{"formula": "4H-SiC", "sg": "P63mc", "case": "Mo substitutional on Si, 4H structure, k site of the Si sublattice, charge state 0, 2S = 2, n_def = 1e20 cm⁻³, isotropic average", "xc": "HSE06 (partly with r²SCAN force constants) + T-matrix and Boltzmann transport", "remark": "the same calculation in r2SCAN missed its lab check; leaves out scattering by the defect's spin or reorientation; from a small supercell, whose images affect the defect strongly", "lattice thermal conductivity κ_L at 300 K for a boundary mean free path of 20 nm [W/m-K]": 26.5, "lattice thermal conductivity κ_L at 300 K for a boundary mean free path of 100 nm [W/m-K]": 57.1, "lattice thermal conductivity κ_L at 300 K for a boundary mean free path of 1000 nm [W/m-K]": 92.6}
{"formula": "wurtzite AlN", "case": "Mn interstitial, 1×10²⁰ cm⁻³ of defects in the +1 charge state, neglecting phonon-carrier scattering", "xc": "HSE06 (partly with r²SCAN force constants) + T-matrix and Boltzmann transport", "remark": "the same calculation in r2SCAN missed its lab check on dopants that give free carriers; the defect's scattering is probably a little low", "lattice thermal conductivity perpendicular to the c axis at 300 K [W/m-K]": 185, "lattice thermal conductivity along the c axis at 300 K [W/m-K]": 173}
{"formula": "zinc blende ZnSe", "sg": "F-43m", "case": "B substitutional on Zn, +1 charge state, excluding phonon scattering by free carriers", "xc": "HSE06 (partly with r²SCAN force constants) + T-matrix and Boltzmann transport", "remark": "the same calculation in r2SCAN missed its lab check on dopants that give free carriers; the defect's scattering is probably a little low", "lattice thermal conductivity at 300 K for a defect concentration of 1 × 10¹⁷ cm⁻³ [W/m-K]": 17.5, "phononic thermal conductivity at 300 K with 1 × 10¹⁸ defects per cubic centimeter [W/m-K]": 17.5, "κ_lat(300 K) at a defect concentration of 1×10¹⁹ cm⁻³ [W/m-K]": 16.9, "lattice thermal conductivity at 300 K for a defect concentration of 1 × 10²⁰ cm⁻³ [W/m-K]": 13.7, "k_L (300 K, defect conc. 1e21 cm⁻³) [W/m-K]": 7.49}
{"formula": "c-BP", "case": "In substitutional on B, defect conc. 1E20/cm³, charge 0", "xc": "PBEsol (partly with r²SCAN force constants) + T-matrix and Boltzmann transport", "remark": "the same calculation in r2SCAN missed its lab check; from a small supercell, whose images affect the defect strongly", "lattice thermal conductivity κ_L at 300 K for a boundary mean free path of 20 nm [W/m-K]": 25.7, "lattice thermal conductivity κ_L at 300 K for a boundary mean free path of 100 nm [W/m-K]": 55.7, "lattice thermal conductivity κ_L at 300 K for a boundary mean free path of 1000 nm [W/m-K]": 88.1}